Simulation summary

ErPdHg (space group P-62m) / r²SCAN / r2SCAN resistivity of a square wire of width 8 nm at room temperature: 53.0 μΩ-cm
TiHf3B2C3 (space group P3m1) / r²SCAN / r2SCAN resistivity of a square wire of width 8 nm at room temperature: 52.3 μΩ-cm
MgAgSb (space group F-43m) / r²SCAN / r2SCAN resistivity of a square wire of width 8 nm at room temperature: 82.3 μΩ-cm
Hf4Si3AsTe4 (space group P-42m) / r²SCAN / r2SCAN resistivity of a square wire of width 8 nm at room temperature: 25.5 μΩ-cm
DyPdCuSi2 (space group I-4m2) / r²SCAN / r2SCAN resistivity of a square wire of width 8 nm at room temperature: 17.7 μΩ-cm
Ti4N3 (space group Cmmm) / r²SCAN / r2SCAN resistivity of a square wire of width 8 nm at room temperature: 37.6 μΩ-cm
Sc2O (space group C2/c) / r²SCAN / r2SCAN resistivity of a square wire of width 8 nm at room temperature: 56.4 μΩ-cm
ScO (space group P6_3/mmc) / r²SCAN / r2SCAN resistivity of a square wire of width 8 nm at room temperature: 17.2 μΩ-cm